Calculated properties

[r²SCAN+U] AgCrO4 (space group Pnma): bulk modulus B = 41 GPa
[r²SCAN] Tl2Ti2O5 (space group Pbam): weighted surface energy of the Wulff shape = 0.31 J/m2, fraction of the Wulff shape covered by the predominant {hkl} family = 66 %, flatness of the crystal's equilibrium form = 1.65, elongation of the crystal's equilibrium form = 1.22, sphericity (Wulff construction) = 0.82, energy of formation for a particle 5 nanometres in size = -2.335 eV per atom
[r²SCAN] Li31MnO8SCl15 (space group P4mm) (remark: the magnetic order is undecided): net magnetization = 0.1 Bohr magnetons per atom
[r²SCAN] defect stannite HgGa2S4: net magnetization = 0.0 Bohr magnetons per atom